A15 Ti3Hg (321) by DFT (r2SCAN) → E_vac − E_F 3.68 eV